AuScSi (P-6m2, No. 187) by r2SCAN meta-GGA => bulk modulus 125 GPa
GaBaSiH (P3m1, No. 156) by r2SCAN meta-GGA => formation energy -0.5 eV/atom